Calculated properties

Within DFT (LDA), CrMoN₂ in P3m1, no. 156 (SL with (m, n) = (4, 4)) is found to have an E_form of -0.87 eV per atom.